Within HSE06-D3(BJ)//r2SCAN+rVV10, the etch step *OH + *OH → *O + H2O(g) (H2O forming from OH and a neighbouring OH; once the site has reacted with 2 HF) on bare surface of noncrystalline Al2O3 (at a site with one O that starts bonded to H at 0.97, Al at 1.86 and Al at 1.87 Å, whose 0.97 Å bond breaks, 1.11 nm² cell) (remark: one patch of a glass that a learned potential made) is found to have a computed gap of the thin slab with its surface states (at the transition state) of 5.48 eV, a computed gap of the thin slab with its surface states (after the step, with any gaseous product gone) of 5.36 eV, a highest occupied level of the slab (after the step, with any gaseous product gone, relative to vacuum) of -8.30 eV and a lowest unoccupied level of the slab (after the step, with any gaseous product gone, relative to vacuum) of -2.94 eV.
The etch step *Ga + *NH2 + HF(g) → *Ga-F + NH3(g) (HF turning NH2 into NH3; once the site has reacted with 1 HF) on NH2/H-terminated GaN(10-10) (one NH2 per surface Ga, one H per surface N) (0.99 nm² cell) was studied in HSE06-D3(BJ)//r2SCAN+rVV10 (remark: the saddle covers only a later part of the step; the saddle may be that of another motion), where its computed gap of the thin slab with its surface states (at the transition state) equals 3.48 eV.
Within HSE06-D3(BJ)//r2SCAN+rVV10, the reaction AsH2C(CH3)3(g) → AsHC(CH3)3* + H* (dissociative adsorption; AsHC(CH3)3 goes to the Ga atom and H to the P atom) at the two atoms of one dimer (bare Ga and bare P) on clean GaP(001)-2×4 with mixed dimers (2.36 nm² cell) (remark: its k-points omit Γ, so the gap may be too wide) is found to have a computed gap of the thin slab with its surface states (before the step) of 1.94 eV, a highest occupied level of the slab (before the step, relative to vacuum) of -5.05 eV, a lowest unoccupied level of the slab (before the step, relative to vacuum) of -3.12 eV, a computed gap of the thin slab with its surface states (at the transition state) of 1.88 eV and a computed gap of the thin slab with its surface states (with the products adsorbed) of 1.92 eV.
Within HSE06-D3(BJ)//r2SCAN+rVV10, the etch step (*O)3Si(OSi(CH3)3) + H2O(g) → (*O)2Si(OH)(OSi(CH3)3) + *OH (H2O breaking the Si-O back bond) on amorphous SiO2 with 2.1 OSiMe3 and 2.1 OH per nm² (at the Si that starts bonded to O at 1.59, O at 1.61, O at 1.65 and O at 1.65 Å, whose 1.65 Å bond breaks, 1.45 nm² cell) (remark: one patch of a glass that a learned potential made; one site of one small amorphous model) is found to have a computed gap of the thin slab with its surface states (before the step) of 6.50 eV, a highest occupied level of the slab (before the step, relative to vacuum) of -7.68 eV, a lowest unoccupied level of the slab (before the step, relative to vacuum) of -1.18 eV, a computed gap of the thin slab with its surface states (at the transition state) of 6.41 eV and a computed gap of the thin slab with its surface states (with the products adsorbed) of 6.45 eV.
The reaction O-H* + HfCl4 → O-HfCl3* + HCl (first ligand exchange) on hydroxylated monoclinic HfO2(-111), with 2.3 terminal OH, 2.3 bridging OH and 2.3 H2O per nm² (1.31 nm² cell) was studied in HSE06-D3(BJ)//r2SCAN+rVV10, where its computed gap of the thin slab with its surface states (before the step) equals 5.85 eV, its highest occupied level of the slab (before the step, relative to vacuum) equals -7.28 eV and its lowest unoccupied level of the slab (before the step, relative to vacuum) equals -1.43 eV.
Within r2SCAN+rVV10, the etch step (*Si)2SiF2 + Br2(g) → (*Si)SiBrF2 + *SiBr (Br2 breaking the Si-Si back bond; once the site has reacted with 1 F2) on F-Si(100) surface (2×1, 1 F on each dimer atom) (1.18 nm² cell) (remark: its k-points omit Γ, so the gap may be too wide) is found to have a computed gap of the thin slab with its surface states (before the step) of 1.45 eV, a computed gap of the thin slab with its surface states (at the transition state) of 1.24 eV and a computed gap of the thin slab with its surface states (with the products adsorbed) of 1.58 eV.
Within HSE06-D3(BJ)//r2SCAN+rVV10, the reaction NH2* + H2O2 → OOH* + NH3 (surface group's replacement) on AlN(10-10) surface with one NH2 bonded to each topmost Al atom and one H to each topmost N atom (0.93 nm² cell) is found to have a computed gap of the thin slab with its surface states (before the step) of 4.91 eV, a highest occupied level of the slab (before the step, relative to vacuum) of -5.93 eV and a lowest unoccupied level of the slab (before the step, relative to vacuum) of -1.01 eV.
The reaction OH* + EtOH → OEt* + H2O (surface group's replacement) on InGaZnO4 (amorphous, OH coverage 6.9 nm⁻²) (1.16 nm² cell) was studied in HSE06-D3(BJ)//r2SCAN+rVV10 (remark: one patch of a glass that a learned potential made), where its computed gap of the thin slab with its surface states (before the step) equals 3.01 eV, its highest occupied level of the slab (before the step, relative to vacuum) equals -6.69 eV, its lowest unoccupied level of the slab (before the step, relative to vacuum) equals -3.68 eV, its computed gap of the thin slab with its surface states (at the transition state) equals 2.98 eV, its computed gap of the thin slab with its surface states (after the step, with any gaseous product gone) equals 2.97 eV and its highest occupied level of the slab (after the step, with any gaseous product gone, relative to vacuum) equals -6.24 eV.
Within HSE06-D3(BJ)//r2SCAN+rVV10, the etch step (*C)2(*CH)CH + CH3(g) → (*C)2(*CH)C• + CH4(g) (CH3• taking H) on diamond(100)-(2×1) with 1 H per dimer carbon (2 per dimer) (1.01 nm² cell) (remark: its k-points omit Γ, so the gap may be too wide) is found to have a computed gap of the thin slab with its surface states (before the step) of 4.62 eV, a highest occupied level of the slab (before the step, relative to vacuum) of -5.11 eV, a lowest unoccupied level of the slab (before the step, relative to vacuum) of -0.49 eV, a computed gap of the thin slab with its surface states (at the transition state) of 2.69 eV, a computed gap of the thin slab with its surface states (after the step, with any gaseous product gone) of 3.33 eV and a highest occupied level of the slab (after the step, with any gaseous product gone, relative to vacuum) of -4.79 eV.
The etch step (*N)2SiF2 + HCl(g) + NH3(g) → (*N)SiClF2 + *NH + NH3(g) (HCl breaking the Si-N back bond, with NH3 as the proton's relay; once the site has reacted with 1 HF; the site also has a dative bond to *NH2) on β-Si3N4(0001) with a mixed termination of 6.0 NH2 nm⁻² and 6.0 NH nm⁻² (1.50 nm² cell) was studied in r2SCAN+rVV10 (remark: other bonds change too), where its computed gap of the thin slab with its surface states (after the step, with any gaseous product gone) equals 3.88 eV.
Within HSE06-D3(BJ)//r2SCAN+rVV10, the etch step (*N)(*O)2Si(NH2) + H2O(g) → (*O)2Si(NH2)(OH) + *NH (H2O breaking the Si-N back bond) on amorphous Si2N2O surface with 1.7 NH2/nm², 3.4 OH/nm² and 3.4 NH/nm² (at the Si that starts bonded to O at 1.63, O at 1.64, N at 1.71 and N at 1.72 Å, whose 1.72 Å bond breaks, 1.18 nm² cell) (remark: one patch of a glass that a learned potential made; one site of one small amorphous model; the surface is metastable, as it has a lower form) is found to have a computed gap of the thin slab with its surface states (before the step) of 5.19 eV, a highest occupied level of the slab (before the step, relative to vacuum) of -6.25 eV and a lowest unoccupied level of the slab (before the step, relative to vacuum) of -1.06 eV.
The etch step (*Ge)GeBr3 + HBr(g) → *GeH + GeBr4(g) (HBr breaking the last Ge-Ge back bond; once the site has reacted with 2 Br2) on Br-Ge(100) surface (2×1, 1 Br on each dimer atom) (1.28 nm² cell) was studied in HSE06-D3(BJ)//r2SCAN+rVV10 (remark: includes the strain of a crowded layer; its k-points omit Γ, so the gap may be too wide; may include the relief of strain in an etched pit; other bonds change too), where its computed gap of the thin slab with its surface states (after the step, with any gaseous product gone) equals 1.77 eV, its highest occupied level of the slab (after the step, with any gaseous product gone, relative to vacuum) equals -6.36 eV and its lowest unoccupied level of the slab (after the step, with any gaseous product gone, relative to vacuum) equals -4.59 eV.
The etch step (*Si)GeH3 + *Ge-H → *Si + *Ge + GeH4(g) (GeH4 leaving, with a neighbour's H; once the site has reacted with 2 H2) on dimerized Si0.5Ge0.5(100)-(2×1) with all dimer atoms singly capped by hydrogen (at the Ge that starts bonded to H at 1.53, H at 1.53, H at 1.54 and Si at 2.40 Å, whose 2.40 Å bond breaks, 1.22 nm² cell) was studied in r2SCAN+rVV10 (remark: its k-points omit Γ, so the gap may be too wide; one random arrangement of the alloy), where its computed gap of the thin slab with its surface states (before the step) equals 1.81 eV and its computed gap of the thin slab with its surface states (at the transition state) equals 0.65 eV.
Within HSE06-D3(BJ)//r2SCAN+rVV10, the reaction NH3(g) + H* → NH2* + H2(g) (exchange with a surface group; the two bonds swap partners) at a surface Si atom on 4H-SiC(11-20) with hydrogen surface termination (1.07 nm² cell) (remark: its k-points omit Γ, so the gap may be too wide) is found to have a computed gap of the thin slab with its surface states (before the step) of 4.53 eV, a highest occupied level of the slab (before the step, relative to vacuum) of -5.99 eV, a lowest unoccupied level of the slab (before the step, relative to vacuum) of -1.46 eV, a computed gap of the thin slab with its surface states (at the transition state) of 4.43 eV, a computed gap of the thin slab with its surface states (after the step, with any gaseous product gone) of 4.52 eV and a highest occupied level of the slab (after the step, with any gaseous product gone, relative to vacuum) of -5.74 eV.
The etch step *GeF2 + *O + HF(g) + HF(g) → *GeF2-F + *O-H + HF(g) (HF splitting its H-F bond over GeF2 and O, with a second HF as the proton's relay) on rutile-type GeO2(110) bearing 5.6 terminal F/nm² and 5.6 bridging F/nm² after fluorination (at a site with one Ge that starts bonded to O at 1.84, O at 1.84, O at 1.86, O at 1.86, F at 1.92 and F at 1.92 Å, 1.07 nm² cell) was studied in HSE06-D3(BJ)//r2SCAN+rVV10 (remark: sensitive to the slab's thickness), where its computed gap of the thin slab with its surface states (before the step) equals 4.05 eV, its highest occupied level of the slab (before the step, relative to vacuum) equals -10.79 eV, its lowest unoccupied level of the slab (before the step, relative to vacuum) equals -6.74 eV and its computed gap of the thin slab with its surface states (at the transition state) equals 4.11 eV.
Within HSE06-D3(BJ)//r2SCAN+rVV10, the etch step *Zn + *OH + HBr(g) → *Zn-Br + H2O(g) (HBr turning OH into H2O) on hydroxylated wurtzite ZnO(10-10), with 3.0 terminal OH, 3.0 bridging OH and 3.0 H2O per nm² (1.34 nm² cell) is found to have a computed gap of the thin slab with its surface states (before the step) of 3.11 eV, a highest occupied level of the slab (before the step, relative to vacuum) of -6.80 eV, a lowest unoccupied level of the slab (before the step, relative to vacuum) of -3.69 eV, a computed gap of the thin slab with its surface states (after the step, with any gaseous product gone) of 3.11 eV, a highest occupied level of the slab (after the step, with any gaseous product gone, relative to vacuum) of -7.16 eV and a lowest unoccupied level of the slab (after the step, with any gaseous product gone, relative to vacuum) of -4.05 eV.
Within HSE06-D3(BJ)//r2SCAN+rVV10, the etch step *In + *OH + HBr(g) → *In-Br + H2O(g) (HBr turning OH into H2O) on hydroxylated bixbyite In2O3(111), with 3.4 bridging OH per nm² (1.78 nm² cell) is found to have a computed gap of the thin slab with its surface states (before the step) of 2.70 eV, a highest occupied level of the slab (before the step, relative to vacuum) of -6.47 eV, a lowest unoccupied level of the slab (before the step, relative to vacuum) of -3.77 eV, a computed gap of the thin slab with its surface states (after the step, with any gaseous product gone) of 2.67 eV, a highest occupied level of the slab (after the step, with any gaseous product gone, relative to vacuum) of -6.72 eV and a lowest unoccupied level of the slab (after the step, with any gaseous product gone, relative to vacuum) of -4.05 eV.
Within r2SCAN+rVV10, the reaction Si2Cl6 → SiCl3* + SiCl3* (dissociative adsorption; SiCl3 = trichlorosilyl) on bare Cu2O(111) (1.24 nm² cell) is found to have a computed gap of the thin slab with its surface states (before the step) of 0.88 eV.